Calculated properties

inward diffusion of O at the Ni/Si-terminated NiSi(111) surface, axes b < a < c, 1.3 O atoms/nm², from its most stable site on the surface to that up to 2.15 Å deep by r2SCAN+rVV10 + harmonic transition-state theory on rescaled rev-vdW-DF2 geometries and vibrations (remark: not checked against measurements; rough, as the saddle is mainly a motion of other atoms; the saddle leads to a state with a displaced host atom) → log10 of the rate coefficient in 1/s at 200 °C -26.7, log10 of the rate coefficient in 1/s at 300 °C -19.8, log10 of the rate coefficient in 1/s at 400 °C -14.9
amorphous InGaZnO4, O atom (bonded to 1 In and 2 Ga; 2.77 Å from the defect) at an O vacancy holding two H (charge 0; as two H on metals; the missing O was bonded to 1 In, 1 Ga and 1 Zn; nearest metals Ga at 1.8 Å, Zn at 2.2 Å, In at 2.3 Å, Zn at 2.8 Å and Ga at 3.6 Å) by LAK on r2SCAN geometries (remark: such values missed their lab check; a learned potential made the glass; includes a lasting rearrangement of the glass) → ¹⁷O quadrupolar coupling constant C_Q 4.40 MHz
unimolecular decomposition of PdCl2(g) to PdCl(g) and Cl(g) by ωB97M-V//ωB97X-D3(BJ) (remark: not checked against measurements) → bond cleavage energy at 0 K 2.08 eV
single Cl-for-Ti substitution 4.0 Å under the terminating Al plane of Al3Ti(110), Cl relaxes off the site by rev-vdW-DF2 (remark: this method missed its lab check on pure metals) → E_sub (Cl from HCl(g) − ½H2(g), Ti to Ti(s)) 2.80 eV
boron-doped wurtzite GaN (16.7% of cation sites), (0001) film at +2% biaxial strain, one quasi-random Ga40B8N48 cell, single domain by r2SCAN (remark: the same calculation in r2SCAN+rVV10 missed its lab check) → d33,f along the film normal 2.19 pm/V
bare C54-TiSi2(001), reaction Ru(tmm)(CO)3 → Ru(CO)3* + tmm* (Ru(tmm)(CO)3 = tricarbonyl(trimethylenemethane)ruthenium) at a full inhibitor layer of butanethiol (bound by BuSH → C4H9S* + H*; 5.1 per nm²), 1.57 nm² cell by r2SCAN+rVV10 (remark: not checked against measurements; a surface atom is drawn up, over an unknown barrier; from a constrained structure, not a true saddle; its electronic state is in doubt; other bonds change too; the slab has a lower form) → transition-state energy relative to the separated reactants 3.30 eV, activation energy Ea referenced to the adsorbed state 3.73 eV, shift of the transition-state energy by the inhibitor, inhibited less uninhibited surface, each at its best site 6.01 eV
a single Si adatom on bare GaN(10-10) by rev-vdW-DF2 (remark: not checked against measurements; the adatom is metastable, as it's lower once it enters or rearranges the surface) → adatom adsorption energy, E_ads = E(slab+atom) − E(slab) − E(atom) -3.672 eV
Si nitride Si-N bond cleavage by OH⁻ (Si(NH2)2(OH)-NH2 cluster, aqueous phase), 3 further explicit waters, etchant at 1 mol/L, associative path by DLPNO-CCSD(T)/CBS//B3LYP-D4 plus ωB97M-V/SMD solvation (remark: this method missed its lab check) → Gibbs free energy change from the separated reactants to the product complex at 25 °C -43.9 kJ mol⁻¹
a 5-atom Mn cluster on bare AlN(10-10), lowest form found, unreacted with the surface by rev-vdW-DF2 (remark: the same calculation in r2SCAN+rVV10 missed its lab check) → energy per atom to break the cluster up completely into isolated adatoms on the surface 0.60 eV, reaction energy for cluster(N) → cluster(N−1) + isolated adatom, all adsorbed 1.25 eV, cluster binding energy per atom with respect to atoms in vacuum (> 0 if bound) 2.70 eV, reaction energy for dissociation into adsorbed fragments of 3 and 2 atoms 1.44 eV
reaction SiH2FBr(g) + e⁻ → SiH2F⁻(g) + Br(g) by PBE0-D3(BJ)//ωB97X-D3(BJ) (remark: not checked against measurements) → thermochemical threshold Eth(0 K) 2.68 eV
bimolecular gas-phase abstraction step CH3 + SiH2I2 → CH4 + SiHI2 by PBE0-D3(BJ)//ωB97X-D3(BJ) → ΔH_rxn at 298 K -82.1 kJ mol⁻¹
Rh (space group Fm-3m, cubic), freestanding (111) thin film (t = 1.76 nm), 8 atomic layers, with 8 N atoms/nm² adsorbed in an ordered layer on the top face, 300 K, current along [10-1], by projection on atomic spheres by r2SCAN (remark: magnetic here, unlike the bulk, perhaps spuriously; functionals differ widely on its moments; the adsorbed layer is unstable against desorbing as molecules) → layer-resolved ballistic conductance fraction (layer 6 from the top) 11.4 %, layer-resolved ballistic conductance fraction (layer 7 from the top) 13.4 %, layer-resolved ballistic conductance fraction (layer 8 from the top) 14.2 %
isolated Ru⁰–Tl⁰ atom pair, lowest electronic state found, classical scattering by the repulsive part of the potential, Ru striking Tl at rest, by laboratory energy by scalar-relativistic r2SCAN (remark: not checked against measurements) → −(1/N)(dE/dx)_n at E = 149 eV 371 eV Å², −(1/N)(dE/dx)_n at E = 448 eV 720 eV Å², −(1/N)(dE/dx)_n at E = 1495 eV 1390 eV Å², −(1/N)(dE/dx)_n at E = 4484 eV 2340 eV Å²
isolated H⁰–Fe⁰ atom pair, lowest electronic state found, head-on collision, by centre-of-mass energy by scalar-relativistic CCSD(T) (remark: not checked against measurements; less sure, as one determinant describes the pair poorly) → closest-approach distance at 1 eV 1.084 Å
gaseous V(NMe2)2, name: bis(dimethylamido)vanadium by binary-encounter-Bethe (BEB) theory on Hartree-Fock orbitals with an ωB97M-V threshold (remark: not checked against measurements; Hartree-Fock's electronic state may differ from DFT's) → k_ion (Maxwellian electrons, kBT = 2 eV) 1.1e-15 m³/s, k_ion (Maxwellian electrons, kBT = 3 eV) 5.9e-15 m³/s, k_ion (Maxwellian electrons, kBT = 5 eV) 3e-14 m³/s, k_ion (Maxwellian electrons, kBT = 10 eV) 1.4e-13 m³/s
face-centered cubic Pt, Si substitutional by PBEsol (remark: this method missed its lab check) → ΔEf at a hydrostatic volume change ΔV/V0 = -1.5% -71 meV, ΔEf at a hydrostatic volume change ΔV/V0 = +1.5% 64 meV, change in defect formation energy at -2% biaxial strain in the (111) plane -90 meV, change in defect formation energy at +2% biaxial strain in the (111) plane 47 meV, change in defect formation energy at -1% strain under uniaxial stress along [100] -14 meV, change in defect formation energy at +1% strain under uniaxial stress along [100] 0 meV
In-Ga-O in the amorphous phase (In:Ga at. ratio 1:1), Ga atom (bonded to 4 O; 3.04 Å from the defect) at interstitial H (charge +1; as a hydroxyl; nearest metals In at 2.6 Å, Ga at 2.8 Å, In at 2.8 Å, Ga at 3.0 Å and Ga at 3.0 Å) by r2SCAN (remark: not checked against measurements; a learned potential made the glass; without the cell's charged background, about 0.2 eV higher per unit of positive charge; with the core hole its sign may differ) → initial-state Ga 1s core-level shift (CLS) from the mean Ga binding energy in the defect-free film -0.03 eV, Ga 1s binding energy shift in the initial-state approximation, relative to the same atom without the defect 0.02 eV
the gas-phase reaction Se(OH) → Se + OH by CCSD(T)//PBE0-D3(BJ) (remark: not checked against measurements) → ΔH_diss(298 K) of the bond 265.5 kJ mol⁻¹
SiMe3(NEt2) adsorbed on bare monoclinic WO3(001), coverage 0.92 per nm², reacted: its Si on 1 O, rearranged, and in the adsorbate 1 Si-C bond opened and 1 C-N bond formed by r2SCAN+rVV10 (remark: not checked against measurements; electrons probably enter the slab's conduction band, so it's sensitive to the cell and method; other products may be lower) → reactive chemisorption energy, gas-phase reference (negative = exothermic) -2.36 eV
zinc-blende BP (space group F-43m), interstitial Mo by r2SCAN → Bader charge on Mo for defect charge state q = +2 0.77 e, Bader charge on Mo for defect charge state q = +1 0.69 e, Bader charge on Mo for defect charge state q = 0 0.62 e
a-Si3N4 with 4.3 NH2/nm² and 4.3 NH/nm², MoCl5 adsorbed on a full inhibitor layer of dichlorodimethylsilane (bound by SiMe2Cl2 + H* → SiC2H6Cl* + HCl; 2.6 per nm²), less one molecule per cell,, 1.16 nm² cell by rev-vdW-DF2//r2SCAN+rVV10 (remark: not checked against measurements; one patch of a glass that a learned potential made; the slab has a lower form) → energy change on adsorption of the intact molecule (negative if bound) -1.05 eV
multilayer WS2 with 4 layers arranged as AbA–BcB–CaC–AcA, sites lettered from the bottom, anions in capitals by r2SCAN+rVV10 (remark: not checked against measurements) → interlayer binding energy per van der Waals gap 22.34 meV Å⁻², electrostatic potential difference (vacuum above minus vacuum below) -108.9 mV, out-of-plane polarization P_2D (positive upward) -0.964 pC/m
bismuth at the coincidence-lattice interface of copper (111) with the oxygen-terminated (0001) face of α-phase Al2O3, substituting for Cu 2.8 Å from the interface plane, one solute atom per 0.72 nm², matched at 13:4 surface cells, rotated by 13.9°, Al2O3 strained by -4.2% and -4.2% by r2SCAN (remark: not checked against measurements; an idealized interface, with no sites tried inside the Al2O3; the host has moments that may be an artifact) → solute segregation energy, referenced to a substitutional site in bulk Cu (negative values favour segregation) -0.43 eV
gaseous GeCl2(NMe2)2, name: dichlorobis(dimethylamino)germane by ωB97M-V//ωB97X-D3(BJ) → E(cation//cation) − E(cation//neutral) -0.67 eV
wurtzite AlN co-doped with Zn (8.33% of cation sites) and Ti (8.33% of cation sites), (0001) film at -3% biaxial strain, one quasi-random Al40Zn4Ti4N48 cell, single domain by PBEsol (remark: the same calculation in r2SCAN+rVV10 missed its lab check) → d33,f along the film normal 2.95 pm/V
aqueous acid etch step on an oxidized Ta nitride surface (cluster TaO(OH)2-NHTaO(OH)2, Ta-N bond hydrolyzed with H3O⁺), 3 further explicit waters, etchant at 1 mol/L, hydrolysis by LC-ωPBE-D3(BJ)/SMD//B3LYP-D4 (remark: this method missed its lab check; includes the metal's uptake of water; the metal may hold too few waters; forms with a further bridge, which can be much lower, were left out) → G(reactant complex) − G(separated reactants) at 25 °C -108.0 kJ mol⁻¹, ΔG‡ (Ta–N cleavage, 25 °C, vs. separated reactants) -61.8 kJ mol⁻¹, Gibbs free energy change from the separated reactants to the product complex at 25 °C -121.8 kJ mol⁻¹
OH adlayer on the Al/Co-terminated CoAl(110) surface, 0.91 nm² cell by rev-vdW-DF2 (remark: the surface itself rearranges; lies above a mixture of thinner and denser layers in rev-vdW-DF2) → work function at an adsorbate density of 11.0 nm⁻² 2.65 eV, mean Bader partial charge summed over each adsorbate, at 11.0 adsorbates per square nanometer -0.84 e
C (space group Fd-3m, cubic), γ-line for a rigid shift of 1/2[1-10] on the (111) plane, in the shuffle set, with 2×10²⁰ free holes per cm³ by PBEsol on r2SCAN geometries (remark: not checked against measurements) → unstable stacking fault energy γ_usf with in-plane relaxation also allowed 8880 mJ/m²
Sc2Al (space group P6_3/mmc, hexagonal) by optB88-vdW//rev-vdW-DF2 → ΔHf(298 K), harmonic approximation -0.380 eV/atom
gas-phase electron–F3NO collision process yielding the NF3⁺ fragment ion, a neutral O atom and 2 free electrons by PBE0-D3(BJ)//ωB97X-D3(BJ) (remark: not checked against measurements) → thermochemical threshold Eth(0 K) 15.28 eV
(001)-oriented polar orthorhombic Hf0.5Zr0.5O2 film (space group Pca2_1) between two short-circuited RhAl(110) electrodes, 8 cation planes thick, ordered alloy, CsCl-type RhAl strained to fit the film, abrupt single-domain model, polarization counted from cubic fluorite by LDA on r2SCAN+rVV10 geometries (remark: the same calculation in HSE06 missed its lab check) → conduction-band offset from the electrode Fermi level (P away from the interface) 1.30 eV, conduction-band offset from the electrode Fermi level (P toward the interface) 1.68 eV, hole Schottky barrier height with polarization pointing away from the interface 2.70 eV, hole Schottky barrier height with polarization pointing toward the interface 2.32 eV
bare Si0.5Ge0.5(100), with buckled dimers (p(2×2)), BCl3 adsorbed, 1.22 nm² cell by r2SCAN+rVV10 (remark: not checked against measurements; one random arrangement of the alloy) → energy change on adsorption of the intact molecule (negative if bound) -0.43 eV